Zr3Si3N8 (R3) | PBEsol | hole eff. mass (directional harmonic avg.): 1.495 mₑ